First-principles data

We ran DFT (r2SCAN) on Fe5CoGa2 in Pbam and found that its formation energy from the elements is -0.13 eV/atom.

When TaTiSbO₆ in P-1 is calculated with r2SCAN+U, the formation energy from the elements is -2.77 eV/atom.

When CuBF₅ in C2/c is calculated with DFT (r2SCAN), the formation energy from the elements is -2.53 eV/atom.

When PdMnSb₆ in C2/m is calculated with DFT (r2SCAN), the formation energy from the elements is -0.17 eV/atom.

We ran hybrid DFT (HSE06) on AuBiO₂ in P2₁/m and found that its formation energy from the elements is -0.67 eV/atom.

When As₅Se₈ in F-43m is calculated with DFT (r2SCAN), the formation energy from the elements is -0.04 eV/atom.

We ran DFT (r2SCAN) on Heusler AlZrCu₂ and found that its formation energy from the elements is -0.39 eV/atom.

We ran hybrid DFT (HSE06) on Y₂BaS₄ in Pnma and found that its formation energy from the elements is -2.40 eV/atom.

We ran r2SCAN+rVV10 on RhNd₂Ge₃ in Pmm2 and found that its formation energy from the elements is -0.89 eV/atom.

When Li2MnSiO4 in Pmn21 is calculated with r2SCAN+U, the formation energy from the elements is -2.63 eV/atom.

When Pt₂Ni₃ in P-1 is calculated with DFT (r2SCAN), the formation energy from the elements is -0.08 eV/atom.

We ran r2SCAN+U on MgNiO3 in P63/mmc and found that its formation energy from the elements is -1.19 eV/atom.